Simulation summary

1. Zr$_2$Hf$_3$C$_5$ (space group #166): PET-OMAD-S (machine-learned potential) bulk modulus K 225 GPa
2. SnMgO2 (space group Aem2), sheet, 3 layers: rVV10 EA 3.81 eV
3. Zr2TiN3 (space group P2/m), neutral C interstitial, 24-atom cell, from the pure elements: optB86b-vdW (remark: doubtful: it includes the strain energy of another functional's geometry) formation enthalpy 3.48 eV
4. Al$_2$Ga$_3$InN$_6$ (space group #8), carbon replacing nitrogen (site 1 of 6), 1 out of 12: PBE (remark: doubtful: the moment doesn't fit the electron count, so bands are partly filled on this k-mesh) net μ$_{spin}$ per cell 0.624 μB, highest spin magnetic moment among all atomic sites 0.148 μB
5. Ga$_3$AlZn$_6$O$_{12}$ (space group #6): WC (remark: doubtful: it includes the strain energy of another functional's geometry) heat of formation -1.73 eV/atom
6. 4H-Au (space group #194), (0001) slab, 16.7 Å slab: PBE vacuum work function 5.24 eV [experiment: Au (Fm-3m): work function 4.9 eV (value at 0 K)]
7. WC-type TaN, neutral nitrogen vacancy, supercell size: 36 atoms, chemical potential limit: N-rich: rev-vdW-DF2 (remark: doubtful: it includes the strain energy of another functional's geometry) formation enthalpy 5.44 eV
8. Ag$_3$Na$_5$Se$_4$ (space group #215): LDA calculated electronic band gap 0.43 eV